Calculated properties

sX-LDA gives cubic ordered HfSi₀.₇₅Ge₀.₂₅ [Pm3̄m] (remark: doubtful: it includes the strain energy of another functional's geometry) an energy of mixing from HfSi and HfGe in the Fm-3m structure of 2.469 meV/atom.

MS2 predicts that Hf2SiGe [P4/mmm] (remark: doubtful: it includes the strain energy of another functional's geometry) has an energy of mixing from HfSi and HfGe in the Fm-3m structure of 0.086 meV/atom.

RPA@r2SCAN gives cubic ordered HfSi₀.₂₅Ge₀.₇₅ [Pm3̄m] an energy of mixing from HfSi and HfGe in the Fm-3m structure of -7.454 meV/atom.